DFT results

formula, symmetry, system, functional, "(S²σ)_max for electron doping (CRTA, τ = 10 fs, T = 300 K) [μW/(cm K²)]", power factor S²σ at optimal hole doping at room temperature for a relaxation time of 10 fs [μW/(cm K²)]
rock-salt LaP, Fm-3m, "temperature: 300, doping: 20", a relaxation time of 10 fs in r²SCAN with spin-orbit coupling, 7.8, 12.3
sodium cadmium antimonide (NaCdSb), No. 62, "temperature: 300, doping: 20", a relaxation time of 10 fs in r²SCAN with spin-orbit coupling, 5.5, 4.5